Calculated properties

quartz (SiO2) [P3_221], defect pair of silicon-site carbon and an interstitial lithium atom by PBE0 (remark: C_Si–Li_i can rearrange into a lower defect) => (0/+) thermodynamic transition level above the valence band edge 6.11 eV, acceptor ionization energy (−/0) 6.26 eV
Sr2ZnS3 [Pnma], zinc antisite on the strontium site, Wyckoff position 4c at (0.24, 0.25, 0.96) by r²SCAN with HSE06 band edges (remark: further charges may be stable) => (0/2+) thermodynamic transition level above the valence band edge 0.42 eV, (0/2+) thermodynamic transition level below the conduction band edge 2.96 eV, acceptor ionization energy (−/0) 2.79 eV, (−/0) thermodynamic transition level below the conduction band edge 0.59 eV, (2−/−) thermodynamic transition level above the valence band edge 3.24 eV, (2−/−) thermodynamic transition level below the conduction band edge 0.14 eV
AcCl3 [P6_3/m], actinium self-interstitial by HSE06 (remark: further charges may be stable) => (+/3+) thermodynamic transition level above the valence band edge 5.16 eV, (+/3+) thermodynamic transition level below the conduction band edge 1.21 eV, (0/+) thermodynamic transition level above the valence band edge 5.93 eV, donor ionization energy (0/+) 0.44 eV, acceptor ionization energy (−/0) 6.27 eV, (−/0) thermodynamic transition level below the conduction band edge 0.10 eV
Hg3Se2Cl2 [I213], Se vacancy by DD-RSH-CAM (remark: further charges may be stable) => (0/2+) thermodynamic transition level above the valence band edge 2.18 eV, (0/2+) thermodynamic transition level below the conduction band edge 1.36 eV, (2−/0) thermodynamic transition level above the valence band edge 3.13 eV, (2−/0) thermodynamic transition level below the conduction band edge 0.41 eV
Ca3Zn3Te2O12 [Ia-3d], oxygen-site nitrogen by r²SCAN with HSE06 band edges => (0/+) thermodynamic transition level above the valence band edge 1.35 eV, donor ionization energy (0/+) 2.88 eV, acceptor ionization energy (−/0) 2.64 eV, (−/0) thermodynamic transition level below the conduction band edge 1.59 eV
Zn3BeS4 [I-42m], Zn on S's site by r²SCAN with HSE06 band edges => (+/2+) thermodynamic transition level above the valence band edge 1.85 eV, (+/2+) thermodynamic transition level below the conduction band edge 2.15 eV, (0/+) thermodynamic transition level above the valence band edge 2.15 eV, donor ionization energy (0/+) 1.85 eV, acceptor ionization energy (−/0) 2.88 eV, (−/0) thermodynamic transition level below the conduction band edge 1.12 eV
CsAgO [I4/mmm], oxygen vacancy by HSE06 (remark: further charges may be stable) => (0/+) thermodynamic transition level above the valence band edge 0.74 eV, donor ionization energy (0/+) 2.00 eV
ZB InAs, indium-site zirconium by r²SCAN+rVV10 with HSE06 band edges (remark: further charges may be stable) => (0/+) thermodynamic transition level above the valence band edge 0.42 eV, donor ionization energy (0/+) 0.00 eV
Zn5SeS4 [I-4m2], interstitial Se by r²SCAN with HSE06 band edges => (+/2+) thermodynamic transition level above the valence band edge 0.47 eV, (+/2+) thermodynamic transition level below the conduction band edge 2.57 eV, (0/+) thermodynamic transition level above the valence band edge 0.78 eV, donor ionization energy (0/+) 2.26 eV
diamond cubic Si [Fd-3m], defect pair of germanium at a substitutional site and an interstitial iron atom by r2SCAN => (0/+) thermodynamic transition level above the valence band edge 0.16 eV
Sn(PF6)F [P1], Cl on F's site, site 1a at 0.54 0.92 0.87 by HSE06 => (0/2+) thermodynamic transition level above the valence band edge 1.42 eV, (0/2+) thermodynamic transition level below the conduction band edge 4.82 eV
Cu2InAlTe4 [I-4], aluminum vacancy by r²SCAN+rVV10 with HSE06 band edges => acceptor ionization energy (−/0) 0.10 eV, (−/0) thermodynamic transition level below the conduction band edge 1.45 eV, (2−/−) thermodynamic transition level above the valence band edge 0.42 eV, (2−/−) thermodynamic transition level below the conduction band edge 1.12 eV, (3−/2−) thermodynamic transition level above the valence band edge 0.78 eV, (3−/2−) thermodynamic transition level below the conduction band edge 0.77 eV